Relaxed structures from a DFT study of these cases:
- perovskite BaTiO3 with 2 La for Ba and 2 Sc for Ti in 8 formula units; one quasi-random cell, stress-free
- perovskite LaScO3; stress-free

They can include metastable forms, forms that only their symmetry keeps from distorting, and reference structures, such as a clean host or a free molecule. Many lattices were held, and may come from another functional. Learned potentials proposed many of the starting structures, and made any amorphous part.

A crystal, started in the perovskite structure (Ba3LaScTi3O12), relaxed in PBEsol with the lattice free:
{"group": "Cm", "cell": {"a": 11.345, "b": 11.281, "c": 4.001, "beta": 90.25}, "sites": [["Ba", "2a", 0.4931, 0, 0.9934], ["Ba", "4b", 0.2436, 0.2492, 0.9913], ["La", "2a", 0.4834, 0.5, 0.0056], ["O", "2a", 0.2464, 0, 0.9732], ["O", "2a", 0.2671, 0.5, 0.9832], ["O", "4b", 0.1189, 0.3667, 0.4804], ["O", "4b", 0.1235, 0.1189, 0.4729], ["O", "4b", 0.3738, 0.1289, 0.4817], ["O", "4b", 0.3889, 0.3804, 0.4751], ["O", "4b", 0.4978, 0.2609, 0.975], ["Sc", "2a", 0.2448, 0.5, 0.4854], ["Ti", "2a", 0.2358, 0, 0.5019], ["Ti", "4b", 0.492, 0.247, 0.5046]]}

A crystal, started in the perovskite structure (Ba3LaScTi3O12), relaxed in r2SCAN+rVV10 with the lattice free:
{"group": "Cm", "cell": {"a": 11.371, "b": 11.317, "c": 4.017, "beta": 90.21}, "sites": [["Ba", "2a", 0.4942, 0, 0.9927], ["Ba", "4b", 0.2443, 0.2497, 0.9908], ["La", "2a", 0.4852, 0.5, 0.0032], ["O", "2a", 0.2451, 0, 0.9723], ["O", "2a", 0.2657, 0.5, 0.9831], ["O", "4b", 0.1185, 0.3667, 0.4809], ["O", "4b", 0.1233, 0.1183, 0.4741], ["O", "4b", 0.3737, 0.1288, 0.4823], ["O", "4b", 0.3885, 0.3796, 0.4755], ["O", "4b", 0.4977, 0.2605, 0.974], ["Sc", "2a", 0.2453, 0.5, 0.4851], ["Ti", "2a", 0.2362, 0, 0.5032], ["Ti", "4b", 0.4922, 0.2467, 0.505]]}

A crystal, started in the perovskite structure (Ba3LaScTi3O12), relaxed in LDA with the lattice free:
{"group": "Cm", "cell": {"a": 11.243, "b": 11.184, "c": 3.953, "beta": 90.12}, "sites": [["Ba", "2a", 0.4935, 0, 0.9904], ["Ba", "4b", 0.2439, 0.2495, 0.9891], ["La", "2a", 0.4849, 0.5, 0.9966], ["O", "2a", 0.246, 0, 0.9782], ["O", "2a", 0.2675, 0.5, 0.9836], ["O", "4b", 0.1188, 0.3669, 0.4816], ["O", "4b", 0.1227, 0.1191, 0.4777], ["O", "4b", 0.373, 0.1283, 0.4829], ["O", "4b", 0.3885, 0.3804, 0.4786], ["O", "4b", 0.4977, 0.2607, 0.9792], ["Sc", "2a", 0.2448, 0.5, 0.4849], ["Ti", "2a", 0.2371, 0, 0.4964], ["Ti", "4b", 0.4923, 0.2475, 0.4983]]}
